Calculated properties

Calculations on LiGa<sub>3</sub>SnP<sub>4</sub> (P6<sub>3</sub>mc) with r²SCAN+rVV10 yield a density of 3.98 g/cm³, an energy above competing phases of 35 meV/atom and a cohesive energy of 3.60 eV/atom.
Calculations on LiNO3 (R-3c) with rev-vdW-DF2 yield a density of 2.39 g/cm³ and an energy above competing phases of -267 meV/atom. Measurements on it find a density of 2.38 g/cm³ (298 K).
With DFT-r2SCAN, we obtain for CsMg6Al5Te14 (P1) a density of 4.09 g/cm³, an energy above competing phases of -2 meV/atom and a cohesive energy of 3.21 eV/atom.
Calculations on BeGe4Te5 (P3m1) with r²SCAN+rVV10 yield a density of 5.85 g/cm³, an energy above competing phases of 56 meV/atom and a cohesive energy of 3.34 eV/atom.
With r²SCAN+rVV10, we obtain for AgMg2AlS4 (Cmmm) a density of 3.74 g/cm³ and a cohesive energy of 4.10 eV/atom.
Calculations on CuCrTiS4 (P4122) with r²SCAN+rVV10 yield a density of 3.99 g/cm³, an energy above competing phases of -15 meV/atom and a cohesive energy of 4.75 eV/atom. As measured, CuCrTiS4 (spinel, Fd-3m) has a density of 3.93 g/cm³ (X-ray density).
With DFT-r2SCAN, we obtain for MgAgSb (P-43m) a density of 6.28 g/cm³ and a cohesive energy of 2.63 eV/atom.
With DFT-r2SCAN, we obtain for Ta<sub>2</sub>O<sub>3</sub> (R-3) a density of 10.00 g/cm³, an energy above competing phases of 17 meV/atom and a cohesive energy of 7.48 eV/atom.
With DFT-r2SCAN, we obtain for LaReN<sub>2</sub> (I-42d) a density of 10.07 g/cm³, an energy above competing phases of 515 meV/atom, a cohesive energy of 5.81 eV/atom and a states at Fermi level of 0.58 per eV per atom.
Calculations on Ca<sub>3</sub>As<sub>2</sub>O<sub>6</sub> (P2<sub>1</sub>/c) with DFT-r2SCAN yield a density of 3.54 g/cm³, an energy above competing phases of -9 meV/atom and a cohesive energy of 5.10 eV/atom.
Calculations on Ba<sub>3</sub>Ru<sub>2</sub>O<sub>10</sub> (P-1) with DFT-r2SCAN yield a density of 5.61 g/cm³, an energy above competing phases of 73 meV/atom and a cohesive energy of 4.97 eV/atom.
Calculations on NbSiSb (P4/nmm) with DFT-r2SCAN yield a density of 7.35 g/cm³, an energy above competing phases of -28 meV/atom, a cohesive energy of 5.01 eV/atom and a states at Fermi level of 0.16 per eV per atom.
With r²SCAN+rVV10, we obtain for ScOI (P2<sub>1</sub>/c) a density of 4.60 g/cm³ and a cohesive energy of 5.67 eV/atom.
With r²SCAN+rVV10, we obtain for BiSb (I4mm) a density of 8.42 g/cm³, an energy above competing phases of 20 meV/atom, a cohesive energy of 2.67 eV/atom and a states at Fermi level of 0.06 per eV per atom. As measured, BiSb (R-3m) has a density of 8.392 g/cm³ (284.15 K, specific gravity of Bi-Sb alloy).
Calculations on Nb<sub>2</sub>Ni (Fmmm) with DFT-r2SCAN yield a density of 8.80 g/cm³, an energy above competing phases of 74 meV/atom, a cohesive energy of 5.93 eV/atom and a states at Fermi level of 0.73 per eV per atom.
Calculations on RbErBeCl<sub>6</sub> (P1) (no spin) with r²SCAN+rVV10 yield a density of 3.24 g/cm³.
Calculations on Ti3O3N2 (Cmcm) with DFT-r2SCAN yield a density of 3.99 g/cm³, an energy above competing phases of 14 meV/atom and a cohesive energy of 6.62 eV/atom.
Calculations on Na<sub>11</sub>Bi<sub>5</sub>O<sub>11</sub> (Cm) with r²SCAN+rVV10 yield a density of 5.53 g/cm³ and a cohesive energy of 3.51 eV/atom.
Calculations on ZrNbS<sub>4</sub> (P-3m1) with r²SCAN+rVV10 yield a density of 4.08 g/cm³, an energy above competing phases of 64 meV/atom, a cohesive energy of 5.62 eV/atom and a states at Fermi level of 0.27 per eV per atom.
Calculations on W2TeSeS2 (Amm2) with r²SCAN+rVV10 yield a density of 8.44 g/cm³, an energy above competing phases of 22 meV/atom and a cohesive energy of 5.31 eV/atom.
With DFT-r2SCAN, we obtain for RbZnBrCl<sub>2</sub> (Pnma) a density of 3.30 g/cm³, an energy above competing phases of 22 meV/atom and a cohesive energy of 2.88 eV/atom.
Calculations on Chevrel-phase LaMo<sub>6</sub>Se<sub>8</sub> with DFT-r2SCAN yield a density of 7.00 g/cm³, an energy above competing phases of -16 meV/atom, a cohesive energy of 4.76 eV/atom and a states at Fermi level of 0.51 per eV per atom.
Calculations on ErCl<sub>3</sub> (Pnnm) with r²SCAN+rVV10 yield a density of 4.16 g/cm³ and an energy above competing phases of 15 meV/atom. Experimentally, ErCl3 (C2/m) has a density of 3.77 g/cm³.
Calculations on LiPtSbS<sub>3</sub> (P2<sub>1</sub>2<sub>1</sub>2<sub>1</sub>) with r²SCAN+rVV10 yield a density of 5.69 g/cm³, an energy above competing phases of 4 meV/atom and a cohesive energy of 3.99 eV/atom.
With DFT-r2SCAN, we obtain for ZnSc<sub>3</sub>N<sub>2</sub> (P6<sub>3</sub>/mmc) a density of 4.42 g/cm³, an energy above competing phases of 97 meV/atom, a cohesive energy of 5.35 eV/atom and a states at Fermi level of 0.50 per eV per atom.
Calculations on V2O5 (P4/n) with r²SCAN+rVV10 yield a density of 3.58 g/cm³, an energy above competing phases of -62 meV/atom and a cohesive energy of 5.95 eV/atom. In the lab, V2O5 (Pmmn) shows a density of 3.36 g/cm³ (293 K) and a cohesive energy of 5.68 eV per atom (atomization enthalpy at 298 K, from measured heats, thermochemical cycle).
With r²SCAN+rVV10, we obtain for Sn<sub>2</sub>SiS<sub>4</sub> (P2<sub>1</sub>) a density of 3.83 g/cm³, an energy above competing phases of 11 meV/atom and a cohesive energy of 4.05 eV/atom. Measurements on Sn2SiS4 (monoclinic, P21/c) find a density of 3.869 g/cm³ (X-ray density).
Calculations on Y<sub>3</sub>AlO<sub>6</sub> (Cmc2<sub>1</sub>) with DFT-r2SCAN yield a density of 4.96 g/cm³, an energy above competing phases of 15 meV/atom and a cohesive energy of 7.04 eV/atom.
Calculations on La<sub>2</sub>Sc<sub>2</sub>Sb<sub>3</sub>Te (R-3m) with DFT-r2SCAN yield a density of 5.96 g/cm³, an energy above competing phases of 36 meV/atom, a cohesive energy of 4.62 eV/atom and a states at Fermi level of 0.28 per eV per atom.
With r²SCAN+U, we obtain for BiCuO<sub>2</sub> (C2/c) a density of 7.01 g/cm³ and an energy above competing phases of 100 meV/atom.
With DFT-r2SCAN, we obtain for Li3Mn4FeNi3CuGe4 (P-43m) a density of 6.85 g/cm³, an energy above competing phases of 62 meV/atom, a cohesive energy of 3.73 eV/atom and a states at Fermi level of 0.30 per eV per atom.
Calculations on CaMg<sub>5</sub>Ta<sub>2</sub>O<sub>2</sub>N<sub>6</sub> (P1) with DFT-r2SCAN yield a density of 6.21 g/cm³, an energy above competing phases of 62 meV/atom and a cohesive energy of 5.51 eV/atom.